First-principles data

crystal  space group  case  method  remark  result
CGe5Si5Sn  Cm  -  DFT-PBEsol  -  mean density of states in a window of roughly ±0.4 eV centred on EF 0.138 states/eV per atom; formation energy referenced to the Cm phases of Sn6Si5C and Ge6Si5C 37.34 meV/atom
Re3S4TaTe4  R3m  vanadium-for-Ta substitution, substitution level 1/4  DFT-r2SCAN  -  mean density of states in a window of roughly ±0.4 eV centred on EF 0.395 states/eV per atom
NTi6  P-31m  neutral Ti_i defect, simulation box of 28 atoms  DFT-HSE06  -  mean density of states in a window of roughly ±0.4 eV centred on EF 0.522 states/eV per atom
CCr2Si2Y2  C2/m  -  BEEF-vdW  -  mean density of states in a window of roughly ±0.4 eV centred on EF 0.524 states/eV per atom
HfPt2Se8Sn  P-1  Ta_Sn defect, substitution level 1/4  HISS  -  mean density of states in a window of roughly ±0.4 eV centred on EF 0.098 states/eV per atom
Fe4Ti3Zr  P4/mmm  neutral Ti_Zr defect, simulation box of 32 atoms  DFT-HSE06  doubtful  mean density of states in a window of roughly ±0.4 eV centred on EF 0.154 states/eV per atom
GePt2Y  P6_3/mmc  neutral Ge_Y defect, simulation box of 32 atoms  DFT-HSE06  -  mean density of states in a window of roughly ±0.4 eV centred on EF 0.282 states/eV per atom
As2BaCu4  R-3m  Sn_As defect, substitution level 1/8  DFT-PBEsol  -  mean density of states in a window of roughly ±0.4 eV centred on EF 0.315 states/eV per atom
HgLaPd2Zn  F222  -  DFT (LDA)  -  mean density of states in a window of roughly ±0.4 eV centred on EF 0.520 states/eV per atom
Cu6BiAsS8  F-43m  -  DFT-PBEsol  -  mean density of states in a window of roughly ±0.4 eV centred on EF 0.502 states/eV per atom; formation energy referenced to the P-43m phases of Cu3AsS4 and Cu3BiS4 12.15 meV/atom
Fe5Hf6Ni  Immm  neutral V_Fe defect (site 2 of 3), simulation box of 24 atoms  AM05  -  mean density of states in a window of roughly ±0.4 eV centred on EF 0.683 states/eV per atom
Nb3Ta2Zr  P4/mmm  -  DFT-PBEsol  -  mean density of states in a window of roughly ±0.4 eV centred on EF 1.429 states/eV per atom
Al2CN5Ti8  P-3m1  -  BEEF-vdW  -  mean density of states in a window of roughly ±0.4 eV centred on EF 0.357 states/eV per atom
Pt2PdZn4  I4/mmm  Li substituting for Zn, 1 in 16  DFT-PBEsol  -  mean density of states in a window of roughly ±0.4 eV centred on EF 0.283 states/eV per atom
N3Ti2Zr  P-3m1  Bi_Zr defect, substitution level 1/8  DFT-r2SCAN  -  mean density of states in a window of roughly ±0.4 eV centred on EF 0.394 states/eV per atom
Co15LiMn8Si8  F-43m  -  HSEsol  -  mean density of states in a window of roughly ±0.4 eV centred on EF 0.196 states/eV per atom; near-EF spin polarization 53.79 %; maximum spin magnetic moment on a single atom 3.550 μB
C11b PdTi2  -  vanadium-for-Ti substitution, with 10% vanadium  DFT-r2SCAN  doubtful: the average over energy may be far from the value at the Fermi level itself, and can even change the other way  mean density of states in a window of roughly ±0.4 eV centred on EF 0.788 states/eV per atom
AgPd2Te4  Fd-3m  Bi_Ag defect, substitution level 1/8  PBEsol+SOC  -  mean density of states in a window of roughly ±0.4 eV centred on EF 0.562 states/eV per atom
CrHf2Si2  P4/mbm  neutral O_i defect, simulation box of 30 atoms  DFT-PBEsol  -  mean density of states in a window of roughly ±0.4 eV centred on EF 0.562 states/eV per atom; near-EF spin polarization -0.09 %; net magnetic moment of the simulation cell (spin only) 3.163 μB; maximum spin magnetic moment on a single atom 1.141 μB
Ag2BaSn3  P6/mmm  -  r2SCAN+SOC  -  mean density of states in a window of roughly ±0.4 eV centred on EF 0.371 states/eV per atom
CaInZn  P31m  neutral In_Zn defect, simulation box of 27 atoms  DFT-PBEsol  -  mean density of states in a window of roughly ±0.4 eV centred on EF 0.556 states/eV per atom
Al3Co6Ni2Pt  P-1  Pd_Ni defect, substitution level 1/4  DFT-r2SCAN  -  mean density of states in a window of roughly ±0.4 eV centred on EF 0.649 states/eV per atom; near-EF spin polarization -49.68 %; net magnetic moment of the simulation cell (spin only) 22.29 μB; maximum spin magnetic moment on a single atom 1.887 μB
BCGa2Zr8  P422  -  OFR2  -  mean density of states in a window of roughly ±0.4 eV centred on EF 1.002 states/eV per atom
AlCNb2 MAX phase  P6_3/mmc  Pt_Nb defect, substitution level 1/16  r2SCAN+SOC  -  mean density of states in a window of roughly ±0.4 eV centred on EF 0.369 states/eV per atom
HfN2W3  P4mm  neutral V_W defect (site 3 of 3), simulation box of 24 atoms  optPBE-vdW  -  mean density of states in a window of roughly ±0.4 eV centred on EF 0.474 states/eV per atom
Ba2Mg4Sn3Sb  P-4m2  -  HSE12  doubtful  mean density of states in a window of roughly ±0.4 eV centred on EF 0.180 states/eV per atom
Fe5Ni7Pt4  Pmmm  Al_Fe defect (site 2 of 3), with 20% aluminum  AM05  -  mean density of states in a window of roughly ±0.4 eV centred on EF 0.912 states/eV per atom; near-EF spin polarization -52.08 %; net magnetic moment of the simulation cell (spin only) 17.39 μB; maximum spin magnetic moment on a single atom 3.031 μB
Mo6Se8Sn  R-3  neutral V_Mo defect, simulation box of 30 atoms  DFT-r2SCAN  -  mean density of states in a window of roughly ±0.4 eV centred on EF 0.436 states/eV per atom
orthorhombic palladium monosilicide  -  -  HISS  -  mean density of states in a window of roughly ±0.4 eV centred on EF 0.213 states/eV per atom
Ag3AuBa2Sn4  C222  Cs_Ba defect, substitution level 1/6  DFT-r2SCAN  -  mean density of states in a window of roughly ±0.4 eV centred on EF 0.469 states/eV per atom
CrGaMn  Fmm2  -  DFT-r2SCAN  -  mean density of states in a window of roughly ±0.4 eV centred on EF 0.686 states/eV per atom
Al3CrLa2  P6_3/mmc  -  r2SCAN+rVV10  -  mean density of states in a window of roughly ±0.4 eV centred on EF 0.586 states/eV per atom; near-EF spin polarization 9.63 %; maximum spin magnetic moment on a single atom 3.744 μB